{"compound": "diamond cubic silicon", "system": "(Co_i–Ga_Si) defect complex, charge 0, spin 1, about C3v symmetry, nucleus: Si with 4 Si at 2.36 to 2.39 Å and 1 Co at 2.75 Å, 2.75 Å from the atom with the most spin, mean of 3 alike", "method": "HSE06", "remark": "the isotropic part lacks core polarization", "isotropic hyperfine interaction with the ²⁹Si nucleus [MHz]": -9.18, "²⁹Si anisotropic hyperfine parameter b (with A∥ = a + 2b) [MHz]": -0.63}
{"compound": "a-HfO2 (6.7 F/nm²)", "system": "C atom (bonded to 3 H and C) of intact adsorbed acetic acid, surface coverage 0.84 nm⁻²", "method": "r2SCAN on r2SCAN+rVV10 geometries", "remark": "one small patch, and a learned potential made the glass; the surface is metastable, as it has a lower form; at best metastable, as a reacted form is lower; a bond of the surface opens", "ground-state q_Bader(C) [e]": 0.04, "Q_Bader of C (final state, incl. core-hole charge) [e]": -1.12, "increase in the adsorbate's Bader electron population with the core hole (an overestimate of the charge transfer)": 0.10}
{"compound": "α-quartz SiO2", "space_group": "P3221", "system": "N on O's site next to Zr on Si's site, charge +2, spin 1/2, about C1 symmetry", "method": "DD-PBE0 on HSE06 geometries", "total spin-up minus spin-down population of the N atoms [electrons]": 0.65, "total spin-up minus spin-down population of the O atoms [electrons]": 0.34, "total spin-up minus spin-down population of the Si atoms [electrons]": 0.01, "total spin-up minus spin-down population of the Zr atoms [electrons]": 0.00}
{"compound": "clean rhodium (111) surface", "system": "ordered monolayer of the thiol C7H8S (R-SH → RS* + ½ H2, R = benzyl), 3.22 molecules per square nanometre, with 1 in the computational cell", "method": "BEEF-vdW on rev-vdW-DF2 geometries", "remark": "not checked against measurements", "average reaction energy per adsorbate (uncoated surface and gas as reference, negative = favourable) [eV]": -1.85, "work function Φ of the uncoated substrate [eV]": 5.37}
{"compound": "amorphous Ru45Al30N25 (a-Ru45Al30N25)", "system": "melt-and-quench structure, atoms held fixed", "method": "LDA + Kubo-Greenwood on PBEsol geometries", "remark": "the same calculation in r2SCAN missed its lab check on glasses; its elements have begun to separate, so it may depend on the cell's size; not fully relaxed; a learned potential made the glass", "residual resistivity [μΩ·cm]": 243}
{"compound": "4H-silicon carbide", "system": "pair made of a vanadium-for-silicon substitution and a carbon-on-silicon antisite defect, 4H polytype, charge -1, spin 1, on the quasi-cubic site of Si and the quasi-cubic site of Si, about C1 symmetry, nucleus: Si with 4 C at 1.85 to 1.90 Å, 3.03 Å from the atom with the most spin", "method": "PBEsol on HSE06 geometries", "site spin magnetisation (Voronoi-cell integration) [electrons]": 0.012}
{"compound": "bare Ru(0001)", "system": "band of the Ru-C stretch of CH bonded to two C and Ru (one mode per cell) at the reacting site after the step RuCp2 → C10H9Ru* + H* (RuCp2 dissociates at a C-H bond of a ring), 1.0 nm² cell", "method": "r2SCAN+rVV10", "remark": "such values missed their lab check in r2SCAN+rVV10; the product may have lower forms", "harmonic vibrational frequency [cm-1]": 369, "harmonic frequency with H replaced by D [cm-1]": 354}
{"compound": "Si3H8* → SiH3SiH2SiH2* + H* on Cl-precovered, Si-terminated CoSi2(111) (9.0 Cl/nm²)", "system": "slab area 1.12 × 10⁻¹⁴ cm² per cell", "method": "RPBE//rev-vdW-DF2", "remark": "not checked against measurements; the surface itself rearranges; the layer rearranges into a higher form than its reference, and a lower one may exist; may include a further rebuilding of the surface", "energy of reaction with all species adsorbed separately [eV]": 1.71}
{"compound": "β-gallium(III) oxide", "system": "(Fe_Ga–F_O) defect complex, charge 0, spin 2, on the O site with 3 Ga at a mean 1.91 Å and the Ga site with 6 O at a mean 2.00 Å, about C1 symmetry, nucleus: O with 3 Ga at 1.84 to 2.03 Å and 1 Fe at 2.13 Å, 2.13 Å from the atom with the most spin", "method": "DD-PBE0 on HSE06 geometries", "remark": "the sign means little, as η is near 1", "¹⁷O quadrupole coupling constant [MHz]": 3.17}
{"compound": "beta-silicon nitride", "space_group": "P63/m, #176", "system": "Os_Si, charge -1, spin 1/2, about Cs symmetry, nucleus: Si with 4 N at 1.68 to 1.76 Å, 2.97 Å from the atom with the most spin, mean of 2 alike", "method": "HSE06", "site spin magnetisation (Voronoi-cell integration) [electrons]": 0.009, "net s-electron spin within the atom's projector augmented-wave sphere [electrons]": 0.003, "net p-electron spin within the atom's projector augmented-wave sphere [electrons]": 0.002, "d-projected spin magnetization within the atom's PAW sphere [electrons]": 0.001}